Relaxed structures from a DFT study of CHCO adsorbed on Rh(100)

They can include metastable forms and reference structures, such as a clean host or a free molecule. Learned potentials proposed many of the starting structures, and made any amorphous part.

A slab (C2HORh80), relaxed in rev-vdW-DF2 with the first 48 atoms held:
84
Lattice="10.7803 0 0 0 10.7803 0 0 0 22.5" pbc="T T F"
Rh 0 0 6
Rh 2.695 0 6
Rh 5.39 0 6
Rh 8.085 0 6
Rh 0 2.695 6
Rh 2.695 2.695 6
Rh 5.39 2.695 6
Rh 8.085 2.695 6
Rh 0 5.39 6
Rh 2.695 5.39 6
Rh 5.39 5.39 6
Rh 8.085 5.39 6
Rh 0 8.085 6
Rh 2.695 8.085 6
Rh 5.39 8.085 6
Rh 8.085 8.085 6
Rh 1.347 1.347 7.906
Rh 4.043 1.347 7.906
Rh 6.738 1.347 7.906
Rh 9.433 1.347 7.906
Rh 1.347 4.043 7.906
Rh 4.043 4.043 7.906
Rh 6.738 4.043 7.906
Rh 9.433 4.043 7.906
Rh 1.347 6.738 7.906
Rh 4.043 6.738 7.906
Rh 6.738 6.738 7.906
Rh 9.433 6.738 7.906
Rh 1.347 9.433 7.906
Rh 4.043 9.433 7.906
Rh 6.738 9.433 7.906
Rh 9.433 9.433 7.906
Rh 0 0 9.811
Rh 2.695 0 9.811
Rh 5.39 0 9.811
Rh 8.085 0 9.811
Rh 0 2.695 9.811
Rh 2.695 2.695 9.811
Rh 5.39 2.695 9.811
Rh 8.085 2.695 9.811
Rh 0 5.39 9.811
Rh 2.695 5.39 9.811
Rh 5.39 5.39 9.811
Rh 8.085 5.39 9.811
Rh 0 8.085 9.811
Rh 2.695 8.085 9.811
Rh 5.39 8.085 9.811
Rh 8.085 8.085 9.811
Rh 4.043 1.345 11.735
Rh 9.433 1.347 11.737
Rh 1.358 1.359 11.718
Rh 6.729 1.358 11.719
Rh 1.348 4.045 11.728
Rh 4.043 4.045 11.727
Rh 6.737 4.045 11.728
Rh 9.433 4.043 11.731
Rh 1.353 6.734 11.723
Rh 4.043 6.744 11.738
Rh 6.731 6.733 11.723
Rh 9.433 6.738 11.731
Rh 1.341 9.436 11.739
Rh 4.042 9.431 11.744
Rh 6.744 9.436 11.739
Rh 9.433 9.436 11.73
Rh 0.006 5.383 13.55
Rh 8.079 5.383 13.55
Rh 2.692 0.007 13.552
Rh 5.392 0.006 13.552
Rh 8.088 0.005 13.607
Rh 10.776 0.004 13.607
Rh 0.006 2.706 13.551
Rh 2.692 2.695 13.553
Rh 5.394 2.695 13.553
Rh 8.08 2.706 13.551
Rh 2.693 5.391 13.553
Rh 5.393 5.391 13.553
Rh 2.681 8.081 13.555
Rh 5.404 8.081 13.555
Rh 8.097 8.078 13.63
Rh 10.768 8.077 13.631
C 9.431 8.683 15.052
C 9.446 10.138 15.174
H 9.425 8.125 16.004
O 9.446 0.103 16.144

A slab (C2HORh80), relaxed in rev-vdW-DF2 with the first 48 atoms held:
84
Lattice="10.7803 0 0 0 10.7803 0 0 0 22.5" pbc="T T F"
Rh 0 0 6
Rh 2.695 0 6
Rh 5.39 0 6
Rh 8.085 0 6
Rh 0 2.695 6
Rh 2.695 2.695 6
Rh 5.39 2.695 6
Rh 8.085 2.695 6
Rh 0 5.39 6
Rh 2.695 5.39 6
Rh 5.39 5.39 6
Rh 8.085 5.39 6
Rh 0 8.085 6
Rh 2.695 8.085 6
Rh 5.39 8.085 6
Rh 8.085 8.085 6
Rh 1.347 1.347 7.906
Rh 4.043 1.347 7.906
Rh 6.738 1.347 7.906
Rh 9.433 1.347 7.906
Rh 1.347 4.043 7.906
Rh 4.043 4.043 7.906
Rh 6.738 4.043 7.906
Rh 9.433 4.043 7.906
Rh 1.347 6.738 7.906
Rh 4.043 6.738 7.906
Rh 6.738 6.738 7.906
Rh 9.433 6.738 7.906
Rh 1.347 9.433 7.906
Rh 4.043 9.433 7.906
Rh 6.738 9.433 7.906
Rh 9.433 9.433 7.906
Rh 0 0 9.811
Rh 2.695 0 9.811
Rh 5.39 0 9.811
Rh 8.085 0 9.811
Rh 0 2.695 9.811
Rh 2.695 2.695 9.811
Rh 5.39 2.695 9.811
Rh 8.085 2.695 9.811
Rh 0 5.39 9.811
Rh 2.695 5.39 9.811
Rh 5.39 5.39 9.811
Rh 8.085 5.39 9.811
Rh 0 8.085 9.811
Rh 2.695 8.085 9.811
Rh 5.39 8.085 9.811
Rh 8.085 8.085 9.811
Rh 1.352 1.345 11.722
Rh 4.042 1.345 11.725
Rh 6.726 1.335 11.713
Rh 9.432 1.352 11.735
Rh 1.348 4.041 11.743
Rh 4.042 4.042 11.729
Rh 6.736 4.039 11.728
Rh 9.438 4.046 11.737
Rh 1.346 6.737 11.722
Rh 4.047 6.741 11.723
Rh 6.745 6.738 11.728
Rh 1.346 9.439 11.73
Rh 4.044 9.433 11.724
Rh 6.744 9.431 11.736
Rh 9.431 9.432 11.74
Rh 9.445 6.721 11.759
Rh 5.375 2.684 13.547
Rh 2.731 5.398 13.543
Rh 5.391 5.391 13.545
Rh 0.008 8.117 13.55
Rh 2.701 8.09 13.55
Rh 0.005 0.018 13.553
Rh 2.694 0.007 13.552
Rh 5.388 -0.001 13.553
Rh 8.078 0.009 13.552
Rh 2.697 2.688 13.551
Rh 8.05 2.682 13.617
Rh 10.758 2.713 13.635
Rh 8.072 5.366 13.645
Rh 5.393 8.081 13.552
Rh 8.079 8.075 13.556
Rh 0.072 5.49 13.674
C 10.061 4.082 15.041
C 8.624 3.962 15.069
O 0.104 4.657 15.797
H 8.109 3.956 16.043

A slab (C2HORh80), relaxed in rev-vdW-DF2 with the first 48 atoms held:
84
Lattice="10.7803 0 0 0 10.7803 0 0 0 22.5" pbc="T T F"
Rh 0 0 6
Rh 2.695 0 6
Rh 5.39 0 6
Rh 8.085 0 6
Rh 0 2.695 6
Rh 2.695 2.695 6
Rh 5.39 2.695 6
Rh 8.085 2.695 6
Rh 0 5.39 6
Rh 2.695 5.39 6
Rh 5.39 5.39 6
Rh 8.085 5.39 6
Rh 0 8.085 6
Rh 2.695 8.085 6
Rh 5.39 8.085 6
Rh 8.085 8.085 6
Rh 1.347 1.347 7.906
Rh 4.043 1.347 7.906
Rh 6.738 1.347 7.906
Rh 9.433 1.347 7.906
Rh 1.347 4.043 7.906
Rh 4.043 4.043 7.906
Rh 6.738 4.043 7.906
Rh 9.433 4.043 7.906
Rh 1.347 6.738 7.906
Rh 4.043 6.738 7.906
Rh 6.738 6.738 7.906
Rh 9.433 6.738 7.906
Rh 1.347 9.433 7.906
Rh 4.043 9.433 7.906
Rh 6.738 9.433 7.906
Rh 9.433 9.433 7.906
Rh 0 0 9.811
Rh 2.695 0 9.811
Rh 5.39 0 9.811
Rh 8.085 0 9.811
Rh 0 2.695 9.811
Rh 2.695 2.695 9.811
Rh 5.39 2.695 9.811
Rh 8.085 2.695 9.811
Rh 0 5.39 9.811
Rh 2.695 5.39 9.811
Rh 5.39 5.39 9.811
Rh 8.085 5.39 9.811
Rh 0 8.085 9.811
Rh 2.695 8.085 9.811
Rh 5.39 8.085 9.811
Rh 8.085 8.085 9.811
Rh 1.353 1.344 11.724
Rh 6.732 1.344 11.724
Rh 9.433 1.348 11.732
Rh 4.043 1.354 11.739
Rh 1.341 4.046 11.739
Rh 4.043 4.041 11.745
Rh 6.744 4.046 11.739
Rh 9.433 4.046 11.73
Rh 1.357 6.749 11.719
Rh 4.043 6.735 11.735
Rh 6.728 6.749 11.719
Rh 9.433 6.737 11.738
Rh 1.348 9.436 11.729
Rh 4.043 9.435 11.727
Rh 6.737 9.436 11.729
Rh 9.433 9.433 11.731
Rh 0.006 10.774 13.55
Rh 8.079 10.773 13.55
Rh 2.693 0.001 13.554
Rh 5.393 0.001 13.554
Rh 2.681 2.691 13.555
Rh 5.404 2.69 13.555
Rh 8.098 2.688 13.632
Rh 10.767 2.688 13.632
Rh 2.693 5.397 13.552
Rh 5.393 5.397 13.552
Rh 8.089 5.395 13.607
Rh 10.777 5.395 13.608
Rh 0.006 8.097 13.551
Rh 2.692 8.085 13.553
Rh 5.394 8.085 13.553
Rh 8.08 8.097 13.551
C 9.433 3.296 15.055
C 9.431 4.751 15.175
H 9.433 2.738 16.008
O 9.431 5.498 16.145

A slab (C2HORh80), relaxed in rev-vdW-DF2 with the first 48 atoms held:
84
Lattice="10.7803 0 0 0 10.7803 0 0 0 22.5" pbc="T T F"
Rh 0 0 6
Rh 2.695 0 6
Rh 5.39 0 6
Rh 8.085 0 6
Rh 0 2.695 6
Rh 2.695 2.695 6
Rh 5.39 2.695 6
Rh 8.085 2.695 6
Rh 0 5.39 6
Rh 2.695 5.39 6
Rh 5.39 5.39 6
Rh 8.085 5.39 6
Rh 0 8.085 6
Rh 2.695 8.085 6
Rh 5.39 8.085 6
Rh 8.085 8.085 6
Rh 1.347 1.347 7.906
Rh 4.043 1.347 7.906
Rh 6.738 1.347 7.906
Rh 9.433 1.347 7.906
Rh 1.347 4.043 7.906
Rh 4.043 4.043 7.906
Rh 6.738 4.043 7.906
Rh 9.433 4.043 7.906
Rh 1.347 6.738 7.906
Rh 4.043 6.738 7.906
Rh 6.738 6.738 7.906
Rh 9.433 6.738 7.906
Rh 1.347 9.433 7.906
Rh 4.043 9.433 7.906
Rh 6.738 9.433 7.906
Rh 9.433 9.433 7.906
Rh 0 0 9.811
Rh 2.695 0 9.811
Rh 5.39 0 9.811
Rh 8.085 0 9.811
Rh 0 2.695 9.811
Rh 2.695 2.695 9.811
Rh 5.39 2.695 9.811
Rh 8.085 2.695 9.811
Rh 0 5.39 9.811
Rh 2.695 5.39 9.811
Rh 5.39 5.39 9.811
Rh 8.085 5.39 9.811
Rh 0 8.085 9.811
Rh 2.695 8.085 9.811
Rh 5.39 8.085 9.811
Rh 8.085 8.085 9.811
Rh 1.347 1.346 11.736
Rh 4.047 1.34 11.726
Rh 9.428 1.34 11.726
Rh 6.738 1.359 11.731
Rh 1.347 4.041 11.724
Rh 4.039 4.042 11.723
Rh 6.738 4.042 11.723
Rh 9.436 4.042 11.723
Rh 1.347 6.738 11.722
Rh 6.738 6.732 11.732
Rh 4.055 6.756 11.741
Rh 9.421 6.756 11.741
Rh 1.347 9.442 11.735
Rh 4.046 9.436 11.736
Rh 6.738 9.43 11.743
Rh 9.429 9.436 11.736
Rh 5.381 2.721 13.544
Rh 8.095 2.721 13.545
Rh 5.386 5.375 13.545
Rh 8.089 5.375 13.545
Rh 2.704 0.004 13.556
Rh 10.77 0.004 13.556
Rh 0.002 2.697 13.551
Rh 2.693 2.697 13.551
Rh 0.003 5.388 13.551
Rh 2.692 5.388 13.551
Rh 5.322 8.034 13.608
Rh 8.154 8.033 13.608
Rh 0.021 8.083 13.551
Rh 2.674 8.083 13.551
Rh 5.373 0.05 13.704
Rh 8.101 0.047 13.706
C 6.741 9.821 14.941
O 6.739 8.563 15.242
C 6.732 0.361 15.262
H 6.732 0.992 16.147
